Within GFN1-xTB (tight binding), ordered W₀.₂₅Mo₀.₇₅S₂ in Imm2 (remark: doubtful: it relaxed to a cell whose proportions differ from the given one's by over 8%) is found to have a lowest ω_opt(Γ) (< 0 if imaginary) of 21.62 cm-1.

A 2D slab of C (+1.6% biaxial strain in its plane) was studied in SCC-DFTB+LJ (tight binding), where its lowest ω_opt(Γ) (< 0 if imaginary) equals 799.5 cm-1.

Within PBE, MgSnTe2 in P4/mmm is found to have a lowest ω_opt(Γ) (< 0 if imaginary) of 41.07 cm-1.

LuInGa₂O₆ in R3 was studied in MACE-MPA-0 (machine-learned potential), where its lowest ω_opt(Γ) (< 0 if imaginary) equals 117.1 cm-1.

ZnGeN2 in R3m (on the lattice of ZnSiN2) was studied in PET-OMat-S+D3(BJ) (machine-learned potential), where its lowest ω_opt(Γ) (< 0 if imaginary) equals 86.71 cm-1.

TiCo₂Al in P4/mmm (-0.8% uniaxial strain along [001]) was studied in PBEsol, where its lowest ω_opt(Γ) (< 0 if imaginary) equals 199.1 cm-1.

WVN₂ in P3m1 was studied in LDA, where its lowest ω_opt(Γ) (< 0 if imaginary) equals 124.6 cm-1.

Within PET-OMat-S (machine-learned potential), CoCuInAl in P4mm is found to have a lowest ω_opt(Γ) (< 0 if imaginary) of 101.2 cm-1.

Within Stillinger-Weber (force field), Hg₆SSe₂Te₃ in P3m1 is found to have a lowest ω_opt(Γ) (< 0 if imaginary) of 20.05 cm-1.

Within PET-OMat-S (machine-learned potential), TiWCu₄ in F-43m is found to have a lowest ω_opt(Γ) (< 0 if imaginary) of 96.10 cm-1.

Within PBE+D3(BJ), MgZn3Se4 in Pmm2 is found to have a lowest ω_opt(Γ) (< 0 if imaginary) of 56.96 cm-1.

Si₅Ge₇ in P3 was studied in GFN1-xTB (tight binding), where its lowest ω_opt(Γ) (< 0 if imaginary) equals 59.79 cm-1.

Within PBEsol, MgCdTe2 in P3m1 (+1.5% biaxial strain in the (0001) plane) is found to have a lowest ω_opt(Γ) (< 0 if imaginary) of 31.06 cm-1.

CaF2-type NiSi₂ (-1.5% uniaxial strain along [001]) was studied in PBEsol, where its lowest ω_opt(Γ) (< 0 if imaginary) equals 310.0 cm-1.

Within PBEsol, InGaAlSb₃ in P3m1 is found to have a lowest ω_opt(Γ) (< 0 if imaginary) of 32.65 cm-1.

Au₃La in P4/mmm was studied in PBEsol, where its lowest ω_opt(Γ) (< 0 if imaginary) equals 34.90 cm-1.